First-principles data

[rVV10] C4H6Cl10Sn4 [No. 2] (remark: without LO-TO splitting): highest optical phonon frequency at Γ = 3034 1/cm
[PBEsol] Mg3BN3 [No. 123] (remark: without LO-TO splitting): highest optical phonon frequency at Γ = 1741 1/cm
[PET-OMat-S (machine-learned potential)] Co5Al4Pb [No. 123] (remark: without LO-TO splitting): highest optical phonon frequency at Γ = 391 1/cm
[PBEsol] BaAgGa6 [No. 123] (remark: without LO-TO splitting): highest optical phonon frequency at Γ = 212 1/cm
[r²SCAN+D3(BJ)] C8H16N2O8S2 [No. 2], at 6 GPa (remark: without LO-TO splitting): highest optical phonon frequency at Γ = 3398 1/cm
[MACE-MPA-0 (machine-learned potential)] Co2NiPd2Al5 [No. 2] (remark: without LO-TO splitting): highest optical phonon frequency at Γ = 349 1/cm
[rVV10] InBi4Se7 [No. 164] (remark: without LO-TO splitting): highest optical phonon frequency at Γ = 166 1/cm
[EAM (force field)] TiWCo9Cu [No. 160] (remark: without LO-TO splitting): highest optical phonon frequency at Γ = 344 1/cm